formula; symmetry; case; method; remark; result
Zn4BeMgSe6; P3m1; -; PBEsol; -; formation energy -0.75 eV/atom
SrRaBr4; R-3m; +1% biaxial strain in the (0001) plane; r2SCAN; without LO-TO splitting; highest zone-center phonon frequency 119 cm-1
ordered Sn0.3Si0.7; I-4m2; -1% biaxial strain in the (001) plane; r2SCAN+rVV10; -; volume 23.5 Å³/atom
ordered ZrTe0.5S0.5; Pmc2_1; -; HSE06; -; volume 22.2 Å³/atom
Nb5Cr; Cmmm; -3.6% biaxial strain in the (010) plane, other dimensions held; HSE06; -; "density of states within about 0.2 eV of the Fermi level 0.900 states/eV per atom; energy relative to the unstrained cell 56.18 meV/atom; mean in-plane stress, positive in tension -15.84 GPa"
Ag3Cu; P4/mmm; -; MACE-MPA-0 (machine-learned potential); -; formation energy 0.05 eV/atom
NiSi2; Fm-3m; +2.25% shear strain between [110] and [001]; r2SCAN; -; lowest optical phonon at the zone centre (negative if imaginary) 307.5 cm⁻¹
AgAu2Si; R-3m; -; MACE-MPA-0 (machine-learned potential); doubtful: it relaxed to a cell whose proportions differ from the given one's by over 8%; "elastic constant C44 41.80 GPa; Poisson's ratio (Hill average) 0.401; longitudinal speed of sound in a polycrystal 2.820 km/s; transverse speed of sound in a polycrystal 1.146 km/s; elastic Debye temperature 147.5 K"
V3Ta2TiN6; P3m1; -; OFR2; -; density of states within about 0.4 eV of the Fermi level 0.333 states/eV per atom
PNO; P-4; -; r2SCAN; -; volume 12.5 Å³/atom
ScCuOS; P4/nmm; -; SCAN+rVV10; -; volume 13.4 Å³/atom
AlNiCoNb; F-43m; at 1.5 GPa; r2SCAN; -; "density of states within about 0.2 eV of the Fermi level 0.680 states/eV per atom; mean Fermi velocity 2.941 10⁵ m/s; spin polarisation near the Fermi level -52.49 %; largest spin moment on one atom 1.429 μB"
silver metaantimonate; C2/m; -; PBEsol; without LO-TO splitting; highest zone-center phonon frequency 628 cm-1
Mo2WNb2; I4/mmm; -; HSE03; -; calculated band gap 0.00 eV
Fr2TlGaCl6; Fm-3m; -; PBEsol; -; mean electron effective mass 0.36 m_e
Ba6Sn2PbGe3; C2; -; r2SCAN; -; "density 5.565 g/cm³; mean distance to the nearest neighbour 3.197 Å; lattice constant a 10.53 Å; lattice constant b 12.34 Å; lattice constant c 6.958 Å; β of the conventional cell 101.1 °"
rock-salt HfC; Fm-3m; +3% biaxial strain in the (111) plane; r2SCAN; without LO-TO splitting; highest zone-center phonon frequency 384 cm-1
PtMo; P2_1/m; -; LDA; -; density of states within about 0.2 eV of the Fermi level 0.868 states/eV per atom
Hf4InAl; P-6m2; -; LDA; -; volume 19.6 Å³/atom
PdIn2; Fm-3m; -; HSE06; doubtful; density of states within about 0.4 eV of the Fermi level 0.287 states/eV per atom
CoSbTe; P2_13; -; PBEsol; -; formation energy -0.26 eV/atom
In4N2PSb; Cm; -; SevenNet-l3i5 (machine-learned potential); -; lowest optical phonon at the zone centre (negative if imaginary) 36.62 cm⁻¹
Sn2OFBr; Cmme; -; rVV10; -; mean electron effective mass 0.32 m_e
Ta3Ru; Immm; -; PBEsol; -; "density of states within about 0.2 eV of the Fermi level 0.540 states/eV per atom; mean Fermi velocity 5.122 10⁵ m/s; Drude plasma energy (mean over directions) 5.442 eV; resistivity times mean free path, ρλ (mean over directions) 10.63 10⁻¹⁶ Ω m²"
Pt3Si2; R-3m; -; MACE-MPA-0 (machine-learned potential); without LO-TO splitting; highest zone-center phonon frequency 460 cm-1
Pt3Na2Te4; Fmmm; -; r2SCAN; -; volume 27.1 Å³/atom
Na3Fr2Cl5; C2/m; -; r2SCAN+D3(BJ)-ATM; -; calculated band gap 5.03 eV
Ag5Co; Cmmm; -; PBEsol; "not the ground state; without LO-TO splitting"; highest zone-center phonon frequency 191 cm-1
CuSiSO2; Pmc2_1; -; PBEsol+D3(BJ); doubtful: it includes the strain energy of another functional's geometry; formation energy -1.32 eV/atom
Mg3SSe2; Immm; at 5 GPa; PET-MAD-S 1.6 (machine-learned potential); -; "mean lattice thermal conductivity at 300 K 10.50 W/(m K); mean lattice thermal conductivity at 300 K with a single isotope of each element 10.81 W/(m K)"
ZrLuPSe; R3m; on the lattice of ScZrPSe; PBEsol; -; "resistivity from phonons at 300 K (in the basal plane) 31.16 μΩ cm; resistivity from phonons at 300 K (along c) 71.70 μΩ cm; electron-phonon coupling constant λ 0.194; electrons' mean free path at 300 K 10.66 nm"
AgK3Br3I; Cm; -; HSE06; -; formation energy -1.51 eV/atom